Simulation summary

HSE06 on r2SCAN geometries predicts that an O atom (bonded to 1 In, 1 Ga and 2 Zn; 3.45 Å from the defect) at an O vacancy (charge 0; the missing O was bonded to 1 In, 1 Ga and 1 Zn; nearest metals In at 1.4 Å, Ga at 1.6 Å, Zn at 2.3 Å, Zn at 2.8 Å and Zn at 3.0 Å) in amorphous InGaZnO4 (remark: such values missed their lab check; a learned potential made the glass) has a ¹⁷O quadrupole coupling constant (C_Q) of 3.18 MHz.